DFT results

LuB2C2 (P4/mbm, No. 127), (1 0 1) surface plane, top layer BC, then BC
functional: DFT (r2SCAN)
work function: 4.06 eV

Sc2RuZn3 (R-3m, No. 166), (01-12) surface plane, top layer 2 Zn, then Sc
functional: DFT (r2SCAN)
work function: 4.04 eV